DFT results

Formula  Space group  Functional  Result
La$_{4}$SbScSe$_{2}$  P2/m  DFT-r2SCAN  lowest q = 0 optical phonon frequency ν$_{opt}$ (minus sign if imaginary) -98.32 cm^-1
Al$_{2}$N$_{2}$Ti$_{3}$V  P3m1  DFT-r2SCAN  calculated band gap 0.00 eV